Computed values

With r2SCAN meta-GGA, we obtain for tetragonal ordered BaAg₂Sb₀.₅As₁.₅ (space group P4̄m2, #115) an enthalpy of formation of -0.56 eV per atom.

Calculations on tetragonal AlCuGeSe₄ (space group I4̄, #82) with r²SCAN shifted to the HSE06 gap yield a calculated E_onset − E_g of 0.07 eV, a direct absorption edge (α = 10 μm⁻¹) of 2.47 eV, a direct absorption coefficient at 589 nm of 0.63 per μm and an ideal PCE at 0.5 μm absorber thickness (direct transitions only) of 19.2 %.